{"compound": "Mg2La3In", "space_group": "P4/mmm, No. 123", "method": "MACE-MPA-0 (machine-learned potential)", "heat of formation [eV per atom]": -0.25}
{"compound": "TaFe", "space_group": "Pm-3m", "system": "(110) surface, 10.7 Å film", "method": "r2SCAN", "density of states within about 0.2 eV of the Fermi energy [states/eV per atom]": 0.815, "spin polarization P close to the Fermi level [%]": 25.56, "highest spin magnetic moment among all atomic sites [μ_B]": 1.528}
{"compound": "Al2B5N7", "space_group": "R3m", "system": "Zn substituting for B (site 2 of 5), 5% Zn", "method": "r2SCAN", "net μ_spin per cell [μ_B]": 1, "highest spin magnetic moment among all atomic sites [μ_B]": 0.193}
{"compound": "SbP", "space_group": "R3m", "system": "neutral P vacancy, 32-atom cell, Sb-rich", "method": "LDA", "remark": "doubtful: it includes the strain energy of another functional's geometry", "defect formation enthalpy ΔH_f [eV]": 1.63}
{"compound": "Sr4ZnIn3", "space_group": "P4/mmm", "system": "(110) surface, 11.1 Å film", "method": "HSE06", "theoretical electronic band gap [eV]": 0.00}
{"compound": "Mn2Ga2Se5", "space_group": "P-3m1, No. 164", "system": "nanosheet, 2 layers", "method": "r²SCAN+rVV10", "remark": "not the ground state", "cleaving energy [J/m^2]": 0.27}
{"compound": "IrPdZnSn", "space_group": "I-4m2, No. 119", "system": "(100) surface plane, 12.4 Å film", "method": "MS0", "electron work function [eV]": 4.61}
{"compound": "4H-ZnS", "system": "Sc dopant on a Zn site (ScZn) (site 2 of 2), 1 in 16", "method": "PBEsol", "energy of substitution [eV]": -0.47}
{"compound": "Ba3Pd2Ge4", "space_group": "C2/m, No. 12", "method": "MACE-MPA-0 (machine-learned potential)", "Voigt–Reuss–Hill shear modulus [GPa]": 21.11, "isotropic Young's modulus in the Voigt–Reuss–Hill (VRH) scheme [GPa]": 54.79, "Poisson's ratio (Voigt–Reuss–Hill average)": 0.298, "v_L (polycrystal) [km/s]": 3.482, "transverse acoustic velocity v_T in polycrystalline form [km/s]": 1.869, "elastic Debye temperature θ_D [K]": 204.7}
{"compound": "ordered Ba0.5Sr0.5O", "space_group": "P-6m2, No. 187", "system": "(11-20) surface plane, 7.3 Å film", "method": "PBEsol", "theoretical electronic band gap [eV]": 1.05}
{"compound": "Mo5Ru8Co", "space_group": "Cm, No. 8", "system": "W dopant on a Mo site (WMo) (next to 8 Mo and 4 Ru), 1 in 15", "method": "r2SCAN", "density of states within about 0.4 eV of the Fermi energy [states/eV per atom]": 0.958}
{"compound": "Sr2Mn3As2O2", "space_group": "C2/m, No. 12", "system": "Sb dopant on an As site (SbAs), 1 in 8", "method": "PBEsol+DMFT", "maximum long-time d-shell magnetic moment in the paramagnetic phase [μ_B]": 4.637, "largest equal-time local magnetic moment of any d shell [μ_B]": 4.674}
{"compound": "ordered SnSi1.5Ge0.5C2", "space_group": "Imm2, No. 44", "system": "(010) surface plane, 6.9 Å film", "method": "HSE06", "remark": "doubtful: it includes the strain energy of another functional's geometry", "surface energy γ [J/m^2]": 1.34}
{"compound": "IrRhZnSi", "space_group": "F-43m, No. 216", "system": "(110) surface plane, 10.4 Å film", "method": "HSE06", "electron work function [eV]": 5.07}
{"compound": "titanite-type CaGe2O5", "space_group": "C2/c, No. 15", "system": "Na dopant on a Ca site (NaCa), 1 in 4", "method": "r2SCAN", "a [Å]": 6.582, "lattice parameter b [Å]": 8.761, "length of lattice vector c [Å]": 6.995, "average bond length at the dopant site (7 nearest neighbors) [Å]": 2.481, "relative change in mean atomic volume [%]": 0.838}
{"compound": "BeZnSnGeP4", "space_group": "I-4", "method": "LDA", "remark": "doubtful: it includes the strain energy of another functional's geometry", "heat of formation [eV per atom]": -0.20}
{"compound": "ordered Mg0.75Zn0.25Au", "space_group": "P4/mmm, No. 123", "system": "(110) surface plane, 4.6 Å film", "method": "rev-vdW-DF2", "remark": "doubtful: it includes the strain energy of another functional's geometry", "surface energy γ [J/m^2]": 0.98}
{"compound": "YAgAl", "space_group": "P-6m2, No. 187", "system": "(11-20) surface plane, 11.4 Å film", "method": "r2SCAN", "remark": "doubtful: the cells may differ in a second way, such as a distortion that only some of them made, so their differences needn't come from the stated change", "electron work function [eV]": 3.84}
{"compound": "AgCu", "space_group": "P4/nmm, No. 129", "system": "(100) surface plane, 4.3 Å film", "method": "PBEsol", "surface energy γ [J/m^2]": 1.46}
{"compound": "Sr2Ag5Ga3", "space_group": "P-4m2, No. 115", "method": "HSE06", "density of states within about 0.4 eV of the Fermi energy [states/eV per atom]": 0.277}
{"compound": "CaLa2In9", "space_group": "P4/mmm, No. 123", "system": "neutral La monovacancy (VLa), 24-atom cell", "method": "r²SCAN+SOC", "density of states within about 0.4 eV of the Fermi energy [states/eV per atom]": 0.514}
{"compound": "ordered Ba0.5Ca0.5As", "space_group": "P-6m2, No. 187", "system": "(11-20) surface plane, 14.2 Å film", "method": "LDA", "remark": "doubtful: it includes the strain energy of another functional's geometry", "surface energy γ [J/m^2]": 0.81}
{"compound": "TaMo2SeS5", "space_group": "Cm, No. 8", "method": "rev-vdW-DF2", "heat of formation [eV per atom]": -1.03}
{"compound": "LaAgSe2O8", "space_group": "P-3m1, No. 164", "method": "r2SCAN", "effective mass of electrons [m₀]": 0.53}
{"compound": "Sc4TiN4", "space_group": "I4/m, No. 87", "system": "(100) surface plane, 10.4 Å film", "method": "PBEsol", "surface energy γ [J/m^2]": 1.99}
{"compound": "Cr2As", "space_group": "P4/nmm, No. 129", "system": "(100) surface plane, 10.5 Å film", "method": "LDA", "remark": "doubtful", "electron work function [eV]": 4.66}
{"compound": "AuHS", "space_group": "Aem2", "system": "sheet, 1 layer", "method": "vdW-DF3-opt2", "ionization potential (IP) [eV]": 4.74}
{"compound": "H3Sn2PCO3Cl2", "space_group": "P-1, No. 2", "system": "As dopant on a P site (AsP), 1 in 4", "method": "rVV10", "theoretical widest DOS gap near the Fermi level E_F [eV]": 3.296, "theoretical energy separation between the highest filled and lowest empty states [eV]": 3.296}
{"compound": "ordered Hg0.375Zn0.625S", "space_group": "Pm, No. 6", "system": "neutral Hg monovacancy (VHg) (site 3 of 3), 32-atom cell, from the pure elements", "method": "r2SCAN", "defect formation enthalpy ΔH_f [eV]": 2.69}
{"compound": "MgRh2Al", "space_group": "Fm-3m", "method": "r2SCAN", "remark": "doubtful", "density of states within about 0.4 eV of the Fermi energy [states/eV per atom]": 0.318}
{"compound": "Rb2NaMnF6", "space_group": "I4/mmm, No. 139", "system": "Ni dopant on a Mn site (NiMn), 1 in 4", "method": "DD-RSH-CAM", "remark": "doubtful", "theoretical widest DOS gap near the Fermi level E_F [eV]": 4.724}
{"compound": "Ba3Sr4O7", "space_group": "Immm", "system": "P substituting for O (site 4 of 4), 1 in 14", "method": "HSE06", "theoretical widest DOS gap near the Fermi level E_F [eV]": 1.488, "theoretical energy separation between the highest filled and lowest empty states [eV]": 1.488, "net μ_spin per cell [μ_B]": 1, "highest spin magnetic moment among all atomic sites [μ_B]": 0.636}